Calculated properties

hydroxylated m-ZrO2(-111) with 4.5 bridging OH/nm², reaction O-H* + MoO2Cl2 → O-MoO2Cl* + HCl at a full inhibitor layer of butanal (bound by butanal + H* → C4H9O*; 3.0 per nm²), 1.33 nm² surface unit cell by HSE06-D3(BJ)//r2SCAN+rVV10 (remark: not checked against measurements; a lower path may exist; from a constrained structure, not a true saddle; the top may be a constrained point on the way into the layer) -> transition-state energy (relative to the separated reactants) -0.40 eV, shift of the transition-state energy by the inhibitor (inhibited less uninhibited surface, each at its best site) 1.93 eV